[r2SCAN+rVV10] cubic Mg3La(311) slab [Fm-3m]: γ_surf = 1.05 J m-2
[r2SCAN+rVV10] orthorhombic BaK2Te2(110) slab [Pnma]: γ_surf = 0.30 J m-2
[r2SCAN] B33 ZrNi [Cmcm], (111) surface, no spin: γ_surf = 1.82 J m-2
[r2SCAN] hexagonal Hf2Se(0001) slab [P63/mmc], alternative termination: γ_surf = 1.86 J m-2
[r2SCAN] orthorhombic IrCsGe(010) slab [Cmcm]: γ_surf = 0.04 J m-2
[PBE] tetragonal OsTi2(103) slab [I4/mmm]: γ_surf = 2.29 J m-2
[r2SCAN] Si-I(110) slab: γ_surf = 1.73 J m-2 [measured: surface energy = 1.81 J/m² (single crystal, (110) face, double cantilever beam)]
[r2SCAN] tetragonal Pa2C2BrCl(001) slab [P4mm]: γ_surf = 0.09 J m-2
[r2SCAN+rVV10] tetragonal ZrGaS(001) slab [P4/nmm]: γ_surf = 0.71 J m-2
[PBE] tetragonal La2Si(110) slab [I4/mcm] (remark: perhaps lowered by a distortion): γ_surf = 0.84 J m-2
[r2SCAN+rVV10] BaCuAu [P63/mmc], (10-13) surface: γ_surf = 0.84 J m-2
[r2SCAN] hexagonal TaAlN2(10-11) slab [P63/mmc] (remark: may be polar): γ_surf = 2.72 J m-2
[r2SCAN+rVV10] monoclinic IrB2(20-1) slab [C2/m]: γ_surf = 1.64 J m-2
[r2SCAN+rVV10] tetragonal ZnCdO2(103) slab [I-42d]: γ_surf = 1.33 J m-2
[PBE] tetragonal NiV(101) slab [P4/mmm], NSP calculation: γ_surf = 2.47 J m-2
[r2SCAN] Ba5Pd2H3 [C2/m], (001) surface, another cut: γ_surf = 0.38 J m-2